* a-SiO₂ slab with 4.1 surface OH per nm², reaction Ru(dmbd)(CO)3 → Ru(dmbd)(CO)2* + CO (Ru(dmbd)(CO)3 = tricarbonyl(2,3-dimethylbutadiene)ruthenium) at a full inhibitor layer of butylphosphonic acid (bound by BuPO3H2 + OH* → PC4H10O3* + H2O; 3.4 per nm²), less one molecule per cell,, slab cell with a surface area of 1.45 nm²: rev-vdW-DF2//r2SCAN+rVV10 (remark: not checked against measurements; a spectator ligand has slipped on or left its metal; one patch of a glass that a learned potential made; the slab has a lower form) reaction energy (from the separated reactants to the separated products) 2.05 eV
* tetragonal BaPdSn₃ in I4mm, no. 107, crystal structure from r2SCAN: r2SCAN mean Fermi velocity 8.41 ×10⁵ m/s